compound  space group  case  theory  theoretical band gap [eV]
MgCuAl  Imma  at 15 GPa  HSE06  0.0
Ga2Al2N3P  P3m1  -0.8% biaxial strain in the (0001) plane  HSE06  0.0
GaAlNP  P3m1  -2.25% uniaxial strain along [11-20]  optB88-vdW  0.0
Cd2PAt  I-42d, no. 122  -  MN15  2.5
Ag2ZnO4  I4_1/a, no. 88  -  evGW@r2SCAN  2.2
ordered Rb0.5K2.5P  P3m1, no. 156  +1.5% biaxial strain in the (0001) plane  HSE06  0.7
Zr3V3SiAs2  P-62m, no. 189  -  PBEsol+SOC  0.0
Zr2AuZn  I4/mmm, no. 139  -  HSE12  0.0